Computed values

TaRhIr2 (space group P4/mmm, #123) was studied in PET-OMAD-S (machine-learned potential), where its elastic constant C44 equals 224.9 GPa, its Poisson's ratio (Hill average) equals 0.241, its longitudinal speed of sound in a polycrystal equals 5.339 km/s, its transverse speed of sound in a polycrystal equals 3.120 km/s and its elastic Debye temperature equals 422.6 K.

Within GGA-PBEsol, Ba2Cd2O2SeTe (space group P3m1, #156) (in the unit cell of Ba2Zn2O2SeTe) (remark: doubtful) is found to have a static permittivity of 10.7.

Within DD-r²SCANH, Sc2AlN3 (space group C2/m) (+1.5% shear strain between [010] and [100]) is found to have a theoretical band gap of 1.52 eV.

Zr3N (space group P6322, #182) was studied in GGA-PBEsol, where its density of states within about 0.4 eV of the Fermi level equals 0.755 states/eV per atom and its highest zone-centre vibration of the computed cell equals 510.9 cm⁻¹.

ordered In0.5Al0.5Sb (space group Pmmn, #59) was studied in r²SCAN, where its volume equals 25.3 Å³ per atom.

Within optB86b-vdW, zinc monoarsenide (space group P-1, #2) (in the unit cell of ZnP) is found to have a density of states within about 0.2 eV of the Fermi level of 0.078 states/eV per atom.

TiSi2C3 (space group P63mc, #186) (uniaxial strain ∥ [0001]: +1%) was studied in GGA-PBEsol, where its energy relative to the unstrained cell equals 1.317 meV/atom and its uniaxial stress, positive in tension equals 3.838 GPa.

In experiments on MnGeAl (P4/nmm), the density is 5.65 g/cm³ (tetragonal) and a = 3.91, c = 5.943 Å (tetragonal, X-ray diffraction). Within GGA-PBEsol, Cu2Sb-type MnGeAl (space group P4/nmm, #129) is found to have a density of 5.996 g/cm³, a mean distance to the nearest neighbour of 2.540 Å, a lattice constant a of 2.771 Å, a lattice constant c of 11.15 Å and a mean distance from the Ge site to its 14 nearest neighbours of 3.054 Å.